| Crystal | Case | Functional | Remark | Result |
|---|---|---|---|---|
| amorphous SiO2 with 4.1 OH/nm² | Mo(CO)6 adsorbed on a full inhibitor layer of 1,3-dimethylimidazol-2-ylidene (bound by IMe + H* → C5H9N2*; 0.7 per nm²), 1.45 nm² supercell, gas pressure 10 Pa | transition-state theory on r2SCAN+rVV10 | not checked against measurements; one patch of a glass that a learned potential made; the slab has a lower form; with estimated vibrations | log10 of the equilibrium site occupancy (fraction of sites) by the intact molecule at 250 °C, neglecting reactions -7.0 |
| hydrolytic cleavage of the silicon–nitrogen bond of the SiCN model compound Si(OH)3-NHCH3 by H3O⁺ in aqueous acid | 3 additional explicit water molecules, 1 M etchant, associative pathway, not the lowest path found | DLPNO-CCSD(T)/CBS//B3LYP-D4 plus ωB97M-V/SMD solvation | this method missed its lab check; ωB97M-V's Si-N barriers are far below those from measured etch rates | effective activation Gibbs energy at 25 °C (maximum rise above the lowest preceding minimum, reactants included) 44.0 kJ/mol |